Simulation summary

Q: What does DFT (PBE) give for CoCu [No. 166] (ε = +1.5% along [11-20], all other strain components zero)?
A: The mean nearest-neighbour distance is 2.506 Å, the shortest center-to-vertex distance in the Co coordination polyhedron is 2.506 Å and the d_max from Co to its first coordination shell is 2.572 Å.

Task: estimate the DFT (PBEsol) result for a two-dimensional (2D) nanosheet of GeSb2Te4.
Answer: mean nearest-neighbour distance 2.951 Å, distance between the outermost atomic planes 10.94 Å, lattice parameter a 4.193 Å and Sb-site bond length averaged over the 6 nearest neighbours 3.060 Å

Q: What does DFT (PBE) give for VTaO4 [No. 115] (using the ScTaO4 cell parameters)?
A: The mean nearest-neighbour distance is 2.003 Å and the V-site bond length averaged over the 4 nearest neighbours is 2.029 Å.

Q: What does PBE+D3(BJ) give for MoSeTe [No. 160] ((0001) in-plane biaxial strain of +2%, no out-of-plane cell relaxation)?
A: The mean nearest-neighbour distance is 2.609 Å, the shortest center-to-vertex distance in the Te coordination polyhedron is 2.717 Å and the d_max from Te to its first coordination shell is 2.717 Å.

Task: estimate the DFT (PBEsol) result for SrZnTaO4 [No. 107] (using the SrZnRuO4 cell parameters).
Answer: mean nearest-neighbour distance 1.938 Å and Ta-site bond length averaged over the 6 nearest neighbours 1.956 Å

Q: What does DFT (PBEsol) give for Mn3OF5 [No. 2] ((001) in-plane biaxial strain of +4.5%, no out-of-plane cell relaxation) (remark: not the ground state)?
A: The mean nearest-neighbour distance is 2.036 Å, the shortest center-to-vertex distance in the O coordination polyhedron is 1.921 Å and the d_max from O to its first coordination shell is 1.998 Å.

Q: What does DFT (PBEsol) give for Pb2TiSnO6 [No. 99] (ε = +1% along [001], all other strain components zero)?
A: The mean nearest-neighbour distance is 2.078 Å, the shortest center-to-vertex distance in the O coordination polyhedron is 1.809 Å and the d_max from O to its first coordination shell is 2.147 Å.

Task: estimate the PBE+D3(BJ) result for CdO [No. 63] (using the HgO cell parameters).
Answer: mean nearest-neighbour distance 2.157 Å and Cd-site bond length averaged over the 2 nearest neighbours 2.164 Å

Task: estimate the DFT (r2SCAN) result for TiTa7Al2C6 [No. 156] ((0001) in-plane biaxial strain of -1.5%, no out-of-plane cell relaxation).
Answer: mean nearest-neighbour distance 2.247 Å, shortest center-to-vertex distance in the C coordination polyhedron 2.098 Å and d_max from C to its first coordination shell 2.230 Å

Task: estimate the DFT (PBEsol) result for CuMnSb [No. 119] (ε = -4.5% along [100], all other strain components zero).
Answer: mean nearest-neighbour distance 2.535 Å, shortest center-to-vertex distance in the Cu coordination polyhedron 2.535 Å and d_max from Cu to its first coordination shell 2.568 Å

Q: What does DFT (PBEsol) give for Ti2GeO6 [No. 5]?
A: The mean nearest-neighbour distance is 1.771 Å, the b is 5.596 Å and the Ti-site bond length averaged over the 4 nearest neighbours is 1.809 Å.

Task: estimate the DFT (PBEsol) result for FeRhAl2 [Fm-3m] (on the lattice of LiRhAl2).
Answer: mean nearest-neighbour distance 2.599 Å and Fe-site bond length averaged over the 8 nearest neighbours 2.599 Å

Task: estimate the DFT (PBEsol) result for FeNiB2 [Pmn21] (+2% biaxial strain in the (001) plane, other dimensions held).
Answer: mean nearest-neighbour distance 1.974 Å, shortest center-to-vertex distance in the Ni coordination polyhedron 2.114 Å and d_max from Ni to its first coordination shell 2.221 Å

Q: What does PBE+D3(BJ) give for GaS [No. 160] (using the GaSe cell parameters)?
A: The mean nearest-neighbour distance is 2.410 Å and the S-site bond length averaged over the 3 nearest neighbours is 2.410 Å.

Q: What does DFT (PBE) give for GeTi3O8 [No. 115] (using the HfTi3O8 cell parameters)?
A: The mean nearest-neighbour distance is 1.970 Å and the Ge-site bond length averaged over the 6 nearest neighbours is 1.962 Å.

Task: estimate the DFT (PBEsol) result for Na5InGe2 [P21/m] (+1.6% uniaxial strain along [100], other dimensions held).
Answer: mean nearest-neighbour distance 2.872 Å, shortest center-to-vertex distance in the In coordination polyhedron 2.529 Å and d_max from In to its first coordination shell 2.547 Å

Q: What does DFT-LDA give for Bi2Te [No. 164] (using the Sb2Te cell parameters)?
A: The mean nearest-neighbour distance is 3.017 Å and the mean first-shell distance ⟨R⟩ for the Bi site is 3.033 Å.

Task: estimate the DFT (PBEsol) result for alpha-NaH2N [Fddd] (+4.5% uniaxial strain along [001], other dimensions held).
Answer: mean nearest-neighbour distance 1.382 Å, shortest center-to-vertex distance in the N coordination polyhedron 1.035 Å and d_max from N to its first coordination shell 1.035 Å

Q: What does PBE+D3(BJ) give for CuAlO2 [No. 99] (using the CuGaO2 cell parameters)?
A: The mean nearest-neighbour distance is 1.970 Å and the Al-site bond length averaged over the 4 nearest neighbours is 1.966 Å.

Q: What does DFT (r2SCAN) give for Hf3TiN4 [Pm-3m] (+2% biaxial strain in the (111) plane, other dimensions held)?
A: The mean nearest-neighbour distance is 2.259 Å, the shortest center-to-vertex distance in the Hf coordination polyhedron is 2.259 Å and the d_max from Hf to its first coordination shell is 2.259 Å.

Q: What does DFT (r2SCAN) give for a two-dimensional (2D) nanosheet of SnGeHf2O6 (+1% in-plane biaxial strain)?
A: The mean nearest-neighbour distance is 2.051 Å, the distance between the outermost atomic planes is 4.188 Å, the shortest center-to-vertex distance in the Ge coordination polyhedron is 1.997 Å and the d_max from Ge to its first coordination shell is 1.997 Å.

Q: What does DFT (PBEsol) give for PdGeO2 [No. 166] ((0001) in-plane biaxial strain of +2.4%, no out-of-plane cell relaxation)?
A: The mean nearest-neighbour distance is 2.055 Å, the shortest center-to-vertex distance in the Ge coordination polyhedron is 2.036 Å and the d_max from Ge to its first coordination shell is 2.036 Å.

Task: estimate the DFT (r2SCAN) result for Sr2ZrRuO6 [I4/m] (-4.5% biaxial strain in the (001) plane, other dimensions held).
Answer: mean nearest-neighbour distance 2.061 Å, shortest center-to-vertex distance in the Zr coordination polyhedron 2.007 Å and d_max from Zr to its first coordination shell 2.072 Å

Q: What does DFT (PBEsol) give for Al3V3N8 [No. 6] ((100) in-plane biaxial strain of +1.5%, no out-of-plane cell relaxation)?
A: The mean nearest-neighbour distance is 1.810 Å, the shortest center-to-vertex distance in the V coordination polyhedron is 1.711 Å and the d_max from V to its first coordination shell is 2.258 Å.